crystal; space group; case; theory; remark; result
beta-gallia; -; nitrogen at an interstitial site, N↑ − N↓ equivalent to 0 μB at q = +3 and 1 μB at q = +2, higher-lying local minimum at q = +3; HISS; "the same atoms are lower as another defect; such values missed their lab check"; "Franck–Condon energy EFC in final charge state +3, from the ground-state geometry of initial charge state +2 1.68 eV; HR factor, q = +3, starting at the q = +2 geometry 41; effective vibrational quantum ħΩ at charge +3 along the generalized coordinate Q between charge states +3 and +2 37 meV; Franck–Condon energy EFC in final charge state +2, from the ground-state geometry of initial charge state +3 1.80 eV; HR factor, q = +2, starting at the q = +3 geometry 41; effective vibrational quantum ħΩ at charge +2 along the generalized coordinate Q between charge states +3 and +2 40 meV"
zinc-blende SiGe; No. 216; manganese-on-silicon substitution, chemically ordered alloy, total spin moment of 3 μ_B in the 0 charge state and 4 μ_B in the -1 charge state; HISS; "may be a broken-symmetry spin state; such values missed their lab check"; "Franck–Condon energy EFC in final charge state 0, from the ground-state geometry of initial charge state -1 0.11 eV; HR factor, q = 0, starting at the q = -1 geometry 6.8; effective vibrational quantum ħΩ at charge 0 along the generalized coordinate Q between charge states 0 and -1 16 meV; Franck–Condon energy EFC in final charge state -1, from the ground-state geometry of initial charge state 0 0.11 eV; HR factor, q = -1, starting at the q = 0 geometry 6.7; effective vibrational quantum ħΩ at charge -1 along the generalized coordinate Q between charge states 0 and -1 17 meV"